First-principles data

formula, symmetry, system, functional, remark, result
orthorhombic Ca2Rh2Zn intermetallic, No. 71, -, GGA-PBEsol, without LO-TO splitting, ω_max(Γ) 238 cm⁻¹
tetragonal CaAg2CuF8 (calcium silver copper fluoride), No. 82, -, SevenNet-l3i5 (machine-learned potential), -, lowest zone-centre optic mode frequency (negative when imaginary) -77.46 cm⁻¹
CsFeO6I, P312, at 5 GPa, PBEsol+U, -, magnetic moment 0.44 μ_B/atom
trigonal LaPtAlO6 (lanthanum platinum aluminum oxide), No. 149, -, MACE-MPA-0 (machine-learned potential), -, V/N 13.2 Å³ per atom
monoclinic Cd2SnZn2Te5 (cadmium tin zinc telluride), No. 9, -, GGA-PBEsol, -, V/N 32.1 Å³ per atom
Rh3Co, P63/mmc, -, r2SCAN-L, -, magnetic moment 0.89 μ_B/atom
tetragonal CoCu8 intermetallic, No. 139, -, EAM (force field), -, shear modulus (VRH average) 50.85 GPa; E_VRH 135.4 GPa; elastic tensor component C11 222.6 GPa; elastic tensor component C12 63.01 GPa; elastic tensor component C13 116.8 GPa; elastic tensor component C33 168.9 GPa
rhombohedral Ba2Pd6SiAs, No. 166, -, PET-OMat-S (machine-learned potential), -, elastic tensor component C44 20.31 GPa; VRH Poisson's ratio 0.373; longitudinal acoustic velocity (polycrystalline average) 3.844 km s⁻¹; polycrystalline shear wave velocity 1.728 km s⁻¹; θD^el 207.4 K
tetragonal PbVNO2, No. 123, at the lattice parameters of PbTaNO2, rSCAN, -, electronic DOS in a window of about ±0.2 eV centered on the Fermi energy 0.289 states/eV per atom; largest atomic spin magnetic moment 0.745 μB
tetragonal C3H9In, No. 86, under an applied pressure of 4.5 GPa, r2SCAN+D3(BJ), -, me* 0.91 m_e
tetragonal VMoNi8 intermetallic, No. 83, -1.6% [100] uniaxial strain, r2SCAN+SOC, -, computed energy gap 0.00 eV
Pb2Sn4Se5Te, P3m1, -, PET-OMAD-S (machine-learned potential), -, bulk modulus B 46 GPa
monoclinic VOF2 (vanadium oxydifluoride), No. 15, -, GGA-PBEsol, -, V/N 12.0 Å³ per atom
rhombohedral RbCrSe2 (rubidium chromium selenide), No. 166, at the lattice parameters of CsCrSe2, GGA-PBEsol, -, largest atomic spin magnetic moment 3.026 μB; magnetocrystalline anisotropy energy E_MCA (positive favors an easy axis) 0.010 meV per atom; magnetocrystalline anisotropy energy density (positive for an easy axis) 0.065 MJ/m³; orbital magnetic moment of the most magnetic element 0.001 μB
HfZrS3Te, P3m1, -, LDA, -, electronic DOS in a window of about ±0.2 eV centered on the Fermi energy 0.269 states/eV per atom
Ru3Cu4, R3m, -, GGA-PBEsol, -, theoretical density 10.60 g/cm3; ⟨dNN⟩ 2.554 angstrom; lattice parameter along the a axis 2.619 angstrom; c 44.10 angstrom; ⟨d⟩ from the Ru site to its 12 NNs 2.615 angstrom